* α-cristobalite SiO2(101) with 4.9 single silanols per nm², band of the Si-O stretch of O bonded to Hf and Si (mixed with the Hf-O stretch of O bonded to Hf and Si; O-C stretch of CH3 bonded to O; one mode per cell) at the reacting site before the step O-Hf(OMe)3* + H2O → O-Hf(OH)(OMe)2* + MeOH (earlier: Hf(OMe)4 monomer binds at O-H and loses OMe as MeOH), 1.6 nm² cell: r2SCAN+rVV10 mean bond distance of the stretching bonds 1.603 Å, Cartesian IFC between the bonded atoms in the bond direction 27.4 eV/Å², weight of the assigned motion in the band 54 %